Q: What does DFT (r2SCAN) give for UAuGe (P63/mmc)?
A: The ε2^inter(3 eV) is 11 and the ε2^inter(5 eV) is 9.5.

Task: estimate the DFT (r2SCAN) result for orthorhombic La2PtSi (Amm2).
Answer: modulus of rigidity 24.4 GPa, Young's modulus 65.8 GPa, Poisson's ratio (μ) 0.35, density 8.02 g cm⁻³, bulk modulus under hydrostatic loading 69.3 GPa and A^U 0.48

Q: What does DFT (r2SCAN) give for SrPtZn2 (Pnma)?
A: The unscreened plasma energy of the conduction electrons is 3.11 eV, the minimum unscreened ħω_p over polarizations is 2.69 eV, the lowest plasmon energy ħω_pl is 11.28 eV, the plasmonic quality factor −ε1/ε2 at 633 nm is 0.20, the solar absorptivity of the opaque material is 44 % and the visible transmittance T_vis at a film thickness of 10 nm is 31 %.

Task: estimate the DFT (r2SCAN) result for hexagonal Y3NiSn3Ge2 (P-62m).
Answer: λ_dip (reflectance) 450 nm and reflectance at the dip minimum 50 %

Task: estimate the DFT (r2SCAN) result for tetragonal SrAu3Ge (P4/nmm).
Answer: spectral width of the hyperbolic regime 0.00 eV and mean imaginary dielectric constant ε₂ due to interband transitions at wavelengths of 800 to 2500 nm 24

Q: What does hybrid DFT (HSE06) give for rhombohedral Pb2AcUS6 (R3)?
A: The calculated band gap is 2.16 eV.

Task: estimate the r²SCAN+rVV10 result for monoclinic Y2Te (C2/m).
Answer: average Bader volume of Y 24.2 Å³ and average Bader volume of Te 39.0 Å³

Q: What does DFT (r2SCAN) give for orthorhombic CaMgRh (Imma)?
A: The ΔHf is -0.35 eV per atom.

Task: estimate the DFT (r2SCAN) result for tetragonal Ni5Ga2Si (I4/mmm).
Answer: cell volume per atom 11.2 Å^3/atom

Q: What does DFT (r2SCAN) give for monoclinic CaPt6B3 (Cm)?
A: The ε1 at 633 nm is -5.3 and the imaginary part of the dielectric constant at a wavelength of 633 nm is 23.

Task: estimate the r²SCAN+U result for hexagonal Rb5Pu3O12 (P-62m).
Answer: partial DOS of Pu 6d states at EF per eV and Pu atom 0.007, partial DOS of Pu 5f states at EF per eV and Pu atom 0.15 and partial DOS of O 2p states at EF per eV and O atom 0.030

Q: What does r²SCAN+U give for orthorhombic Ba2FeInO5 (Imma)?
A: The modulus of rigidity is 50.8 GPa, the Young's modulus is 132 GPa, the Poisson's ratio (μ) is 0.30, the density is 6.10 g cm⁻³, the bulk modulus under hydrostatic loading is 107 GPa and the A^U is 0.13.